one-shot HSE06 on r2SCAN+rVV10 orbitals and geometries run on slab model of the monoclinic HfO₂ (-111) surface (P21/c, free-standing, 6 cation layers), bare, doped with 1 Ce for Hf per 44 Å² cell, dopants in the outermost cation layer (remark: not checked against measurements) finished: solution energy (taking up fluorite CeO2 and giving off monoclinic HfO2) = -0.282 eV per Ce